Computed values

PBEsol predicts that Al2Cu (P-3m1) has a density of states N(E) averaged over approximately EF ± 0.4 eV of 0.273 states/eV per atom. r2SCAN predicts that a neutral Ni-site vacancy (next to 1 Au, 3 Cu, 6 Ni and 4 Sn) in Ni4AuCuSn2 (R-3m, no. 166) (32-atom cell) has a density of states N(E) averaged over approximately EF ± 0.4 eV of 0.495 states/eV per atom. PBE gives an Ag-for-Zn substitution in HgZnSeTe (R3m, no. 160) (1 in 7) (remark: doubtful) a total spin magnetic moment of the cell of 0.000 μB and a maximum local spin moment of 0.000 μB. r2SCAN predicts that ThGeTe (100) (I4/mmm, no. 139) (6.3 Å film) (remark: doubtful: the cells may differ in a second way, such as a distortion that only some of them made, so their differences needn't come from the stated change) has a γ_surf of 1.0 J/m^2. HSE06@PBE gives ordered Ba0.5Sr0.5Cl2 (101) (P4/mmm, no. 123) (16.3 Å film) an ionization potential (IP) of 8.1 eV. PBEsol predicts that the (010) surface of CrNb2CN2 (Imm2) (8.6 Å film) has a density of states N(E) averaged over approximately EF ± 0.2 eV of 0.415 states/eV per atom, a spin polarization near the Fermi level of -11.24 % and a maximum local spin moment of 1.568 μB. r2SCAN gives a (001)-oriented slab of NiSi (about 11 Å thick, with Pt for the outermost Ni) an E_vac − EF of 4.7 eV. HSE06 gives a F-for-O substitution (site 2 of 3) in Li5TaO5 (C2/m, no. 12) (10% F) a calculated largest gap near EF of 5.351 eV and a calculated highest occupied to lowest unoccupied eigenvalue gap of 0.000 eV. r²SCAN+D3(BJ) predicts that CsCl-type LiAg (110) (Pm-3m, no. 221) (8.9 Å film) has a γ_surf of 1.0 J/m^2. PBE gives a neutral Pt-on-Si antisite in Pt4SiGe (Cmmm) (24-atom cell, from the pure elements) a ΔEf of 3.1 eV. SevenNet-0 (machine-learned potential) gives rocksalt BaTe (110) (9.8 Å film) a γ_surf of 0.4 J/m^2. PBEsol predicts that Sn3SiGeC3 (P3m1, no. 156) has a heat of formation of 0.4 eV per atom. PBE+D4+SOC gives AlSb (100) (Cmcm, no. 63) (8.2 Å film) (remark: doubtful) a density of states N(E) averaged over approximately EF ± 0.2 eV of 0.503 states/eV per atom. PBE gives VSn3O8 (Immm, no. 71) a mass density of 6.176 g/cm³, a mean distance to the closest neighbouring atom of 2.004 Å, a length of lattice vector a of 6.377 Å, a unit-cell edge length b of 6.714 Å, a length of lattice vector c of 6.720 Å and a mean bond length at the V site for 6-fold coordination of 1.972 Å. PBEsol gives the (11-20) surface of HfTiN2 (P-6m2) (9.1 Å film) a density of states N(E) averaged over approximately EF ± 0.2 eV of 0.589 states/eV per atom. PBE gives the (010) surface of La4S5O (Cm) (4.3 Å film) a calculated Eg (direct) of 2.520 eV.